| Formula | Symmetry | Theory | Result |
|---|---|---|---|
| YICl | C2/m | r2SCAN+rVV10 | electron effective mass along b 0.50 m0; effective electron mass at 20° to the ab-plane normal 5.9 m0; electron effective mass along [10−1] 21 m0 |
| NiAl2S4 | Imma | r²SCAN | electron effective mass along b 1.1 m0; electron mass parallel to the a-axis 1.3 m0; electron effective mass along c 1.7 m0 |
| CuGaCl4 | Pna21 | r²SCAN | electron effective mass along c 0.51 m0; electron effective mass along b 0.56 m0; electron mass parallel to the a-axis 0.58 m0 |
| CaFeAmO4 | Cmc21 | r2SCAN+U | electron effective mass along c 6.2 m0; electron mass parallel to the a-axis 7.1 m0; electron effective mass along b 9.7 m0 |
| SrAlO(BO3) | Pccn | r²SCAN | electron effective mass along c 0.42 m0; electron mass parallel to the a-axis 0.56 m0; electron effective mass along b 0.60 m0 |
| Rb3GdF6 | C2 | r²SCAN | effective mass of conduction electrons along a direction inclined 6° to the reciprocal lattice vector a* 0.54 m0; electron effective mass along b 0.57 m0; effective mass of electrons at an angle of 6° to the crystallographic c axis 0.61 m0 |
| SeF | P1 | r2SCAN+rVV10 | me* at 3° from [11−1] 0.84 m0; me* at 20° from [1−11] 1.5 m0; me* at 11° from [011] 2.5 m0 |
| CsAlPH | P63mc | r²SCAN | conduction-band effective mass parallel to the ab plane 0.37 m0; electron effective mass along c 0.85 m0 |
| ordered Ba0.5Ca0.5Se | P63/mmc | r2SCAN+rVV10 | conduction-band effective mass parallel to the ab plane 0.64 m0; electron effective mass along c 0.43 m0 |
| BaSrZn2O2Te2 | P3m1 | r²SCAN | conduction-band effective mass parallel to the ab plane 0.19 m0; electron effective mass along c 0.36 m0 |
| LaUO4 | R-3m | r2SCAN+U | conduction-band effective mass parallel to the ab plane 10 m0 |
| Na3PtIn3O8 | R-3m | r²SCAN | conduction-band effective mass parallel to the ab plane 0.37 m0; electron effective mass along c 0.44 m0 |
| C3H10N2O5 | Pna21 | r2SCAN+rVV10 | electron mass parallel to the a-axis 2.1 m0; electron effective mass along c 11 m0; electron effective mass along b 12 m0 |
| Cu3O2Cl2 | P-1 | r2SCAN+rVV10 | me* at 9° from [1−1−1] 1.5 m0; me* at 14° from [110] 2.0 m0; me* at 5° from [101] 3.3 m0 |
| NaSnVO5 | C2/c | r²SCAN | effective mass of electrons at an angle of 6° to the crystallographic c axis 0.95 m0; electron effective mass along b 1.2 m0; effective mass of conduction electrons along a direction inclined 6° to the reciprocal lattice vector a* 1.9 m0 |
| Tl3LaPu2Te6 | C2/m | r2SCAN+rVV10 | electron effective mass in a direction tilted 3 degrees from the a axis 6.4 m0; effective electron mass at 3° to the ab-plane normal 30 m0; electron effective mass along b 34 m0 |
| NaYSi2O6 | P21/c | r²SCAN | electron effective mass along c 0.50 m0; electron effective mass along b 0.52 m0; electron effective mass m* parallel to the reciprocal axis a* 0.52 m0 |
| PbZr3O8 | I-42m | r²SCAN | conduction-band effective mass parallel to the ab plane 1.1 m0; electron effective mass along c 0.98 m0 |
| C14H12N2O6 | P21/c | r2SCAN+rVV10 | effective electron mass at 2° to the ab-plane normal 4.1 m0; electron effective mass in a direction tilted 2 degrees from the a axis 13 m0; electron effective mass along b 28 m0 |
| Rb2LiPdF6 | I4/mmm | r²SCAN | conduction-band effective mass parallel to the ab plane 35 m0; electron effective mass along c 36 m0 |
| CsYMnSe3 | Cmcm | r2SCAN+rVV10 | electron effective mass along c 1.5 m0; electron mass parallel to the a-axis 1.9 m0; electron effective mass along b 21 m0 |
| LiUSn2S5 | Cmc21 | r2SCAN+rVV10 | electron effective mass along c 7.3 m0; electron mass parallel to the a-axis 16 m0; electron effective mass along b 31 m0 |
| Cs2MnW3O12 | R-3m | r2SCAN+U | conduction-band effective mass parallel to the ab plane 0.94 m0; electron effective mass along c 0.33 m0 |
| Tl2NiSnO6 | C2 | r2SCAN+U | effective mass of conduction electrons along a direction inclined 4° to the reciprocal lattice vector a* 0.22 m0; me* perpendicular to that axis 0.19 m0 |
| Tl5CoCl8 | I-4m2 | r2SCAN+U+rVV10 | conduction-band effective mass parallel to the ab plane 38 m0; electron effective mass along c 14 m0 |
| AgPb2PaS5 | Cmc21 | r2SCAN+rVV10 | electron mass parallel to the a-axis 4.0 m0; electron effective mass along c 12 m0; electron effective mass along b 31 m0 |
| BaReCl6 | R-3 | r2SCAN+rVV10 | conduction-band effective mass parallel to the ab plane 4.8 m0; electron effective mass along c 3.5 m0 |
| BaSr2Te3 | P-3m1 | r2SCAN+rVV10 | conduction-band effective mass parallel to the ab plane 0.37 m0; electron effective mass along c 0.38 m0 |
| MgCd2O3 | Cc | r²SCAN | electron effective mass in a direction tilted 15 degrees from the a axis 0.22 m0; electron effective mass along b 0.23 m0; effective electron mass at 15° to the ab-plane normal 0.23 m0 |
| Sr3MgSiN4 | Pnna | r²SCAN | electron effective mass along b 0.35 m0; electron effective mass along c 0.45 m0; electron mass parallel to the a-axis 0.49 m0 |
| CaYO(BO3) | Pnma | r²SCAN | electron effective mass along b 0.42 m0; electron effective mass along c 0.75 m0; electron mass parallel to the a-axis 0.87 m0 |
| C22H40N2O4 | P-1 | r2SCAN+rVV10 | electron mass parallel to the a-axis 2.9 m0 |